First-principles data

1. InB$_{4}$P$_{4}$Sb (I$\bar{4}$): MS0 m$_{e}$* 0.36 m_0
2. CuYSe$_{2}$ (Pnma): PBEsol m$_{e}$* 0.60 m_0
3. Ga2AlBAs4 (P-42m): LDA m$_{e}$* 0.23 m_0
4. Ca$_{2}$BaI$_{2}$Br$_{4}$ (C2): r2SCAN m$_{e}$* 0.84 m_0